Q: What does DFT (r2SCAN) give for wurtzite AlN with 8.33% B and 8.33% La on the cation sublattice (cell and ions relaxed to zero stress, single Al₄₀B₄La₄N₄₈ SQS cell)?
A: The v_L along c at constant D is 9.65 km/s.

Task: estimate the rev-vdW-DF2 result for solid Ti(C6H8N)(NMe2)2Cl (C6H8N has SMILES Cc1ccc(C)[n-]1) (molecular crystal, space group P21/c, Z = 4 in the primitive cell).
Answer: mean Ti-Cl bond length 2.324 Å, mean Ti-N bond length 2.028 Å, mean Ti-C bond length 2.407 Å, shortest intermolecular Cl···H distance 2.69 Å, shortest intermolecular C···H distance 2.72 Å and shortest intermolecular N···H distance 2.68 Å

Task: estimate the PBE0-D3(BJ)//ωB97X-D3(BJ) result for the gas-phase ion-pair formation e⁻ + BBr3(OMe2) → BBr3⁻ + Me2O⁺ + e⁻ (remark: not checked against measurements).
Answer: 0 K thermochemical limit for the reaction 9.16 eV

Q: What does r²SCAN+rVV10 give for the reaction Ge-O + H2 → Ge-H + H-O of one molecule with one Ge-O bond in glassy GeO₂ (TS structure for a 1.74 Å scissile bond chosen as representative, where the attacked germanium has 4 O ligands and the leaving oxygen binds 2 Ge at 126° to the bond) (remark: a learned potential made the glass; reducing the cations instead may be far more favourable)?
A: The imaginary frequency ω_i of the unstable mode in an otherwise rigid glass is 1328 1/cm, the distance between the attacked Ge and the leaving O is 1.92 Å, the distance between the attacked Ge and the attacking H of the molecule is 1.79 Å, the r(attacking H···transferred H) is 1.03 Å and the O···H distance (leaving atom to transferred atom) is 1.22 Å.

Task: estimate the DFT-PBEsol result for wurtzite AlN with 8.33% Mg and 8.33% Ge on the cation sublattice (zero pressure, one Al₄₀Mg₄Ge₄N₄₈ SQS, single-domain state) (remark: not checked against measurements).
Answer: piezoelectric constant e33 1.53 C m⁻², piezoelectric constant e31 -0.61 C m⁻², piezoelectric constant e15 -0.35 C m⁻² and e31,f piezoelectric coefficient of a substrate-clamped film -1.09 C m⁻²

Q: What does scalar-relativistic PBE0 give for the He + F system (two neutral atoms in free space) (most stable electronic state found, E = 0 for the dissociated atoms) (remark: not checked against measurements)?
A: The interatomic potential at 2 Å is 0.050 eV and the interatomic potential at 2.2 Å is 0.013 eV.

Task: estimate the HSE06 on r²SCAN geometries result for Sb_i in amorphous Al₂O₃ (energetically preferred site of each cell, arithmetic mean over cells) (remark: not checked against measurements; a learned potential made the glass).
Answer: charge-state transition level (3+/1+) referenced to the VBM 2.59 eV and charge-state transition level (1+/1−) referenced to the VBM 3.70 eV

Q: What does rev-vdW-DF2 give for MoF₃* on Si-terminated Mo₃Si(110) (remark: this method missed its lab check on binding energies)?
A: The free energy of adsorption with harmonic vibrational contributions at 200 °C and 10 Pa is -2.38 eV, the free energy of adsorption with harmonic vibrational contributions at 300 °C and 10 Pa is -2.10 eV and the free energy of adsorption with harmonic vibrational contributions at 400 °C and 10 Pa is -1.82 eV.

Q: What does r²SCAN+rVV10 give for a wurtzite Al₀.₆₇Sc₀.₃₃N(0001) capacitor with short-circuited Mo(110) electrodes (8 cation planes thick, ordered alloy with zigzag chains of the rarer cation, bcc Mo strained to fit the film, abrupt single-domain model, with 2/3 N added for each outermost cation at its top interface, polarized away from the top interface) (remark: not checked against measurements; an electrode reconstructed)?
A: The P_z(mid-film structure) − P_z(layered hexagonal) at zero field is 104.0 μC/cm², the D-field in the middle of the film is 102.8 μC/cm² and the out-of-plane lattice strain in the center of the film relative to bulk under the same in-plane strain is -0.2 %.

Q: What does r²SCAN-D4//ωB97X-D3(BJ) give for the gas-phase ligand exchange Ni(CH2CHCH2)Cp + SiH2Cl2 → NiCpCl + SiH2ClCH2CHCH2 (remark: not checked against measurements)?
A: The 298 K activation enthalpy for the triplet channel measured from the separated-reactant asymptote is 104.4 kJ mol⁻¹.

Task: estimate the LAK on r²SCAN geometries result for an O atom (bonded to 1 Ga and 2 Zn; 3.01 Å from the defect) at interstitial H (charge +1; as a hydroxyl; nearest metals Zn at 2.3 Å, Ga at 2.4 Å, In at 2.5 Å, In at 2.8 Å and Zn at 3.0 Å) in InGaZnO₄ (amorphous, quench rate = 3 K/ps) (remark: such values missed their lab check; a learned potential made the glass; includes a lasting rearrangement of the glass).
Answer: ¹⁷O quadrupole coupling C_Q (eQV_zz/h) 4.46 MHz

Task: estimate the rev-vdW-DF2 result for cleavage of Ir(CH₂CHCH₂)(CO)* into Ir(CO)* and CH₂CHCH₂* on IrSi(011) terminated by Si (axis convention b < a < c) (remark: this method puts whole depositions too far uphill).
Answer: reaction energy with each species adsorbed separately -0.06 eV

Q: What does DFT (r2SCAN) give for the 12 O atoms (those within 4 Å of the defect) at an O vacancy (charge +2; the missing O was bonded to 1 In, 2 Ga and 1 Zn; nearest metals In at 2.2 Å, Ga at 2.2 Å, Ga at 2.4 Å, Zn at 3.1 Å and Ga at 3.2 Å) in a-InGaZnO (In:Ga:Zn = 4:2:3) (remark: not checked against measurements; a learned potential made the glass; the structure isn't a minimum in HSE06; without the cell's charged background, about 0.2 eV higher per unit of positive charge)?
A: The site-averaged initial-state O 1s CLBE shift relative to the same sites without the defect is 0.10 eV.

Task: estimate the transition-state theory on r²SCAN+rVV10 result for MoCl5 adsorbed on amorphous Al2O3 with 7.2 OH per nm² (1.11 nm² cell, gas at 10 Pa) (remark: not checked against measurements; includes a rearrangement of the surface; one patch of a glass that a learned potential made; the reference surface relaxed to a lower form; the slab has a lower form).
Answer: log10 θ_eq of the intact molecule at 250 °C, neglecting reactions 0.0

Task: estimate the ωB97M-V//ωB97X-D3(BJ) result for gaseous Si(SiH3)3 (name: tris(silyl)silicon).
Answer: adiabatic IE 7.13 eV

Q: What does DFT-PBEsol give for orthorhombic Pca2_1 ZrO₂ with Gd and Ge on 6.25% and 3.12% of the cation sites and compensating V_O on 1.56% of the O sites (zero pressure, single Zr₂₉Gd₂GeO₆₃ SQS realization, uniform (no nucleation or domain walls) switching through the tetragonal phase) (remark: not checked against measurements)?
A: The end-point energy difference of the switching path (final minus initial) at fixed dopant arrangement is 21.7 meV per formula unit and the P_s along c (ΔP/2) is 45.0 μC/cm².

Task: estimate the r²SCAN ΔSCF result for V_O-In_Ga in beta-Ga₂O₃ (charge 0, on the O site with 3 Ga at 1.84 to 1.94 Å and the Ga site with 4 O at 1.84 to 1.87 Å, atom: In with 3 O at 2.06 to 2.12 Å and 1 Ga at 2.56 Å, part of the defect) (remark: such values missed their lab check, which had only other elements).
Answer: In 3d core-level shift with respect to In_Ga in the 0 charge state -0.01 eV, In 3d BE shift due to initial-state effects, relative to the In-on-Ga defect at q = 0 0.49 eV and final-state contribution to the In 3d core-level shift relative to In on the Ga site in charge state 0 -0.50 eV

Task: estimate the r²SCAN-D4//ωB97X-D3(BJ) result for the gas-phase dissociative ionization e⁻ + CoF(OH) → CoF + OH⁺ + 2 e⁻ (remark: not checked against measurements; a ground state's spin is unsure).
Answer: 0 K thermochemical limit for the reaction 17.30 eV

Task: estimate the RPBE//r²SCAN+rVV10 result for the reaction C2H3O2* + H2 → AcOH + H* at a full inhibitor layer of acetic acid (bound by AcOH → C2H3O2* + ½ H2; 6.7 per nm²) on clean Cu(111) surface (1.48 nm² supercell) (remark: r2SCAN+rVV10 missed its lab check on layers' densities and losses).
Answer: reaction energy from the separated reactants to the separated products, with the surface annealed -0.89 eV

Q: What does PBEsol + Boltzmann transport with a constant mean free path give for Ca5Ir (Pnma) (r2SCAN structure, axes c < a < b) (remark: the same calculation in r2SCAN missed its lab check)?
A: The ordinary R_H at 295 K (H ∥ a, low-field limit, negative if electron-like) is -7.32 ×10⁻¹⁰ m³/C, the low-field ordinary Hall constant at 295 K for a field applied along the b direction (positive if hole-like) is -5.73 ×10⁻¹⁰ m³/C, the normal Hall coefficient at 295 K in a weak magnetic field parallel to c (negative for n-type conduction) is -6.16 ×10⁻¹⁰ m³/C and the orientationally averaged weak-field ordinary Hall coefficient at 295 K is -6.40 ×10⁻¹⁰ m³/C.

Task: estimate the transition-state theory on r²SCAN+rVV10 (no better than guessing on published processes) result for the initial uptake of HfCl4 after the inhibitor CF3COOH (100 Pa; a layer with a one-molecule gap in each cell wherever it stays) on bare W(110) versus amorphous SiO2 with 4.1 OH per nm² (precursor at 10 Pa) (remark: this method missed its lab check on sticking probabilities; first steps on ideal surfaces, not a film's selectivity; one patch of a glass that a learned potential made; the slab has a lower form; this approach missed its lab check on selectivity; uptake on W(110) is rough).
Answer: lg of the substrate-to-substrate uptake rate ratio, W(110) divided by SiO₂, T = 150 °C 0.0 and lg of the substrate-to-substrate uptake rate ratio, W(110) divided by SiO₂, T = 250 °C 0.0

Task: estimate the ωB97X-D3(BJ) result for gaseous MeCpH (name: 1-methylcyclopentadiene).
Answer: zero-point vibrational energy 3.308 eV

Task: estimate the r²SCAN+rVV10 result for the reaction Si-C + HF → Si-F + H-C of one molecule with one Si-C bond in amorphous SiC:H dielectric whose H atomic fraction is 42% (represented by Si₄₀C₄₄H₆₀) (at one 1.91 Å bond picked for a low product, with the attacked Si bonded to 1 H and 3 C, and the leaving C to 1 H and 3 Si at angles of 101°, 103° and 131° to the bond, with the molecule beside it, before it reacts) (remark: the glass is a bond-switching model).
Answer: Bader charge on the attacked Si atom 2.72 e, Bader charge q(C) of the leaving atom -2.02 e, QTAIM charge of the molecule's F atom -0.78 e and AIM charge on the hydrogen atom being transferred 0.71 e

Task: estimate the ωB97M-V without VV10//ωB97X-D3(BJ) result for gaseous GeMe3(OMe) (name: methoxytrimethylgermane).
Answer: magnitude of the dipole moment 1.57 D

Q: What does r²SCAN+rVV10 give for MeSO3H adsorbed on Ru(0001), with a full layer of H in fcc hollows (non-dissociative adsorption, θ = 0.99 nm⁻²)?
A: The d_min(H_ads···Ru_surf), nonbonded is 2.72 Å, the largest change in S-O bond length on adsorption is -0.011 Å and the largest change in O-H bond length on adsorption is 0.010 Å.

Task: estimate the r²SCAN+rVV10 result for Ge-substituted Al₀.₇₅Sc₀.₂₅N in the rocksalt structure (cation-site occupancy: 12.5% Ge, 4.17% compensating vacancies) (cell and ions relaxed to zero stress, single Al₂₈Sc₁₂Ge₆N₄₈ SQS cell).
Answer: cell volume normalized per cation site 18.36 Å^3

Q: What does scalar-relativistic r²SCAN give for the V + Lu system (two neutral atoms in free space) (for the lowest-energy unrestricted determinant found)?
A: The ⟨S²⟩ at 0.7 Å is 0.00, the ⟨S²⟩ at 0.8 Å is 2.01, the ⟨S²⟩ at 0.9 Å is 2.01, the ⟨S²⟩ at 1 Å is 2.01, the ⟨S²⟩ at 1.1 Å is 2.00 and the ⟨S²⟩ at 1.2 Å is 2.01.

Task: estimate the rev-vdW-DF2 result for a vacancy of W in free-standing monolayer WSe2 (2H) under 2% biaxial compression (remark: not checked against measurements).
Answer: neutral defect formation energy referenced to bcc W 5.20 eV, neutral defect formation energy (W-rich) 5.20 eV and neutral defect formation energy (Se-rich) 3.75 eV

Q: What does DD-PBE0 give for an interstitial O2 molecule in amorphous In-Ga-Zn oxide (In:Ga:Zn = 1:1:2) (at a site beside a void where it rests at charge 0 as a triplet O2 molecule, with O bonded to no metal, and O bonded to no metal, Fermi level at the conduction band minimum, against O2 gas) (remark: a learned potential made the glass; not checked against measurements, and a related check on crystals missed; without dispersion; one site in one model; includes a lasting rearrangement of the glass)?
A: The formation energy at charge -1 is -0.43 eV and the formation energy at charge -2 is -1.96 eV.

Task: estimate the PBE0-D3(BJ) result for the gas-phase reaction Sn(OMe)4 + H2O → Sn(OH)(OMe)3 + MeOH (remark: not checked against measurements; the saddle lies below the separated products; the reactants first form a complex; the barrier from the reactants' complex may be much higher).
Answer: enthalpy of activation at 298 K (one step, relative to separated reactants) -19.9 kJ mol⁻¹ and activation entropy at 298 K and 1 bar for a single step, relative to separated reactants -162 J/(mol K)

Task: estimate the ωB97M-V//ωB97X-D3(BJ) result for the ionizing electron–GeO(OH)₂ collision in the gas phase that yields the GeO(OH) cation, a neutral OH fragment and 2 free electrons (remark: not checked against measurements).
Answer: 0 K thermochemical limit for the reaction 13.22 eV

Task: estimate the PBEsol on r²SCAN+rVV10 geometries result for Be-doped rock-salt MgO (1 Be replacing Mg in 16 formula units) ((111) film clamped to the lattice of TiN, space group Cm, pseudocubic axes a ≤ b ≤ c) (remark: this method missed its lab check).
Answer: ion-clamped dielectric constant in the a direction 3.20, ion-clamped dielectric constant along b 3.20 and optical-frequency dielectric constant for E ∥ c 3.20